Compound; System; Method; Remark; Result
AlN(10-10), with one OH on each top Al and one H on each top N; "band of the rock of CH3 bonded to Si (mixed with the bend of OH bonded to Al; the higher in wavenumber of 2 such; 4 modes per cell) at the reacting site after the step O-H* + SiMe3(NMe2) → O-SiMe3* + HNMe2, 0.9 nm² cell"; r²SCAN+rVV10; the product may have lower forms; "harmonic wavenumber of the band's lowest mode 850 cm-1; harmonic wavenumber of the band's highest mode 868 cm-1; harmonic wavenumber (as seen by a field normal to the surface) 867 cm-1; harmonic wavenumber (as seen by a field parallel to the surface) 853 cm-1"
nitrided SiO2/Si(001); "added O atom (bonded to 1 H at 0.96 Å and 1 Si at 1.61 Å with an angle of 123°; 5.0 Å into the amorphous SiO2 from the interface) at a Si dangling bond (backed by three O) with added OH (charge 0; 5.4 Å into the amorphous SiO2 from the interface) in a stack"; PBEsol ΔSCF on HSE06 geometries; "atoms' shifts narrowly missed their lab check; one small model of the interface"; "core-level O 1s binding-energy shift (relative to the mean line inside the amorphous SiO2 without the defect) -0.19 eV; initial-state part of the O 1s shift (relative to the mean line inside the amorphous SiO2 without the defect) -0.39 eV; final-state (screening) part of the O 1s shift (relative to the mean line inside the amorphous SiO2 without the defect) 0.20 eV"
NH2-terminated α-cristobalite SiO2(101) (4.9 NH2/nm²); "surface N atom (bonded to 3 H and Si; donating an H bond to Br, donating an H bond to N; 0.1 Å below the adsorbate-free surface's top heavy atom) beside reacted HBr (split into Br (with no bond to the surface) and H (on N)), coverage 0.61 × 10¹⁴ cm⁻²"; r²SCAN on r²SCAN+rVV10 geometries; "one of several forms of this termination; the surface is metastable, as it has a lower form; other products may be lower"; "Bader charge of N (ground state) -1.54 e; Bader charge of N (with the core hole, counting its charge) -1.47 e"
CoCp2 adsorbed on bare Cu(100); coverage 0.99 per nm², intact; r²SCAN+rVV10; -; "deformation energy of the surface 0.02 eV; deformation energy of the adsorbate 0.05 eV; interaction energy of the deformed adsorbate and surface -1.30 eV; nonlocal dispersion term of the adsorption energy -0.56 eV"
a-Al2O3 with OH coverage of 7.2 nm⁻²; Hf atom (bonded to 4 O, and to 3 O of the surface) of intact adsorbed Hf(OEt)4, coverage 0.45 × 10¹⁴ cm⁻²; r²SCAN ΔSCF on r²SCAN+rVV10 geometries; "not checked against measurements; one small patch, and a learned potential made the glass; the surface is metastable, as it has a lower form; a bond of the surface opens; less sure for a transition metal in a compound"; "core-level Hf 4f7/2 binding-energy shift (relative to Hf bonded to 4 O in gaseous Hf(OEt)4) -0.36 eV; initial-state part of the Hf 4f7/2 shift (relative to Hf bonded to 4 O in gaseous Hf(OEt)4) 0.49 eV; final-state (screening) part of the Hf 4f7/2 shift (relative to Hf bonded to 4 O in gaseous Hf(OEt)4) -0.85 eV"
the reaction 5 Ti(N(CH3)2)2Cl2(g) + 3 SiCl4(g) + 6 H2(g) → Ti5Si3(s) + 10 CH3NCH2(g) + 22 HCl(g); -; ωB97M-V with measured sublimation enthalpies and rev-vdW-DF2's formation energy of the solid; this method missed its lab check; reaction enthalpy at 298 K 27.94 eV
Zn2SnO4 (P4122) with W on 3.12% of the Zn sites (7.7×10²⁰ cm⁻³); periodic array of neutral dopants, site beside 6 O, at the undoped r2SCAN lattice, site symmetry 2, no spin-orbit coupling; r²SCAN; the same calculation in HSE06 missed its lab check; "computed change in the band gap (undoped host with as many electrons in jellium) -0.010 eV; rise of the absorption edge (undoped host with as many electrons in jellium) 0.955 eV; optical effective mass (undoped host with as many electrons in jellium) 0.398 m_e; unscreened plasma energy (undoped host with as many electrons in jellium) 1.63 eV"
O/Mo(110) (2×1), θ = 0.5 ML, threefold-hollow adsorption; one impact of a neutral 25 eV Xe atom, incident along the normal, on a line that passes 0.97 Å from Mo 0.1 Å below the top and 1.70 Å from Mo at the top, slab at 0 K, depths below the host's highest atom, negative above it; r²SCAN molecular dynamics; one trajectory, not a mean; "kinetic energy of the slab (at 61.2 fs) 10.28 eV; kinetic energy of the slab (at 103.1 fs) 10.28 eV; kinetic energy of the slab (at 187.1 fs) 6.45 eV; kinetic energy of the slab (at 268.1 fs) 10.79 eV; kinetic energy of the slab (at 340.1 fs) 7.39 eV; kinetic energy of the slab (at 412.1 fs) 5.79 eV"
Ta(110) with a terrace F coverage of 3.3 nm⁻²; etch step *TaF2 + *F → TaF3(g) (the Ta is an adatom, and takes F from the terrace), lateral cell area of 1.23 nm²; RPBE//r²SCAN+rVV10; not checked against measurements; "activation barrier 1.06 eV; reverse barrier (from an intermediate) 0.21 eV"
B1 MgO; Cu_Mg defect, overall spin moment 1 μB when the defect charge is 0, 0 μB when it is -1; r²SCAN; such values missed their lab check; "emission width at 0 K (electron capture at charge 0) 0.71 eV; emission width at 0 K (hole capture at charge -1) 0.69 eV"
gaseous SnH3(OMe); name: trihydrido(methoxo)tin; G0W0@ωB97X-D3(BJ)//ωB97X-D3(BJ); not checked against measurements; binding energy of occupied level 8 (counted from the highest, with levels of like energy grouped) 30.1 eV
amorphous HfO2 bearing 6.7 fluorine atoms per square nanometer; F atom (bonded to Hf of the surface) of intact adsorbed ClF3, coverage 0.84 × 10¹⁴ cm⁻²; r²SCAN+rVV10; "one small patch, and a learned potential made the glass; the surface is metastable, as it has a lower form; partly dissociated, with a bond stretched by over 18%; at best metastable, as a reacted form is lower"; "bond length F-Hf (to the surface) 2.14 Å; height above the adsorbate-free surface's top heavy atom -1.6 Å"